First-principles data

We ran HSE06 hybrid DFT on interstitial O near the interface of amorphous Al2O3 on amorphous SiO2 (5.5 Å into the amorphous Al2O3 from interface 2, bonded to 1 O at charge +2, bonded to 2 Al at charge -2) (remark: one site in one model; includes a wider rearrangement of the stack; not converged with the cell's size; this method missed its lab check) and found that its +1/0 trap level above the valence band edge of amorphous Al2O3 is 1.61 eV, its E_CBM(a-Al2O3) − ε(+1/0) is 3.83 eV, its +1/0 trap level above the valence band edge of amorphous SiO2 is 2.10 eV and its E_CBM(a-SiO2) − ε(+1/0) is 5.37 eV.